DFT (PBEsol) gives Ca2Au3Ga (space group Pmm2) a heat of formation of -0.7 eV per atom.
PET-MAD-S 1.6 (machine-learned potential) predicts that trigonal InAl$_2$AsSb$_2$ (space group P3m1) has a heat of formation of -0.3 eV per atom.
r2SCAN meta-GGA predicts that rhombohedral SrAg$_2$Al (space group R$\bar{3}$m) has a heat of formation of -0.3 eV per atom.
r2SCAN meta-GGA gives monoclinic TlIn$_4$Br$_3$I$_2$ (space group C2/m) a heat of formation of -0.8 eV per atom.
DFT (PBEsol) gives tetragonal BaNbCuAs$_2$ (space group I$\bar{4}$m2) a heat of formation of -0.6 eV per atom.
rVV10 gives monoclinic YTeH (space group C2/m) a heat of formation of -0.5 eV per atom.
r2SCAN meta-GGA predicts that NaCuC2 (space group P4/mmm) has a heat of formation of 0.2 eV per atom.
optB88-vdW gives monoclinic Au$_2$SiBi$_2$ (space group P2$_1$/m) (remark: doubtful: it includes the strain energy of another functional's geometry) a heat of formation of 0.1 eV per atom.
HSE06 hybrid DFT predicts that cubic HfAuCd$_2$ (space group F$\bar{4}$3m) has a heat of formation of -0.2 eV per atom.
HSE06 hybrid DFT predicts that orthorhombic NbVMo$_2$ (space group Imm2) has a heat of formation of -0.1 eV per atom.
PET-OMat-S (machine-learned potential) gives hexagonal CaIrB (space group P$\bar{6}$m2) a heat of formation of -0.5 eV per atom.
DFT (PBEsol) predicts that monoclinic CrCuSe$_4$ (space group P2/m) has a heat of formation of -0.3 eV per atom.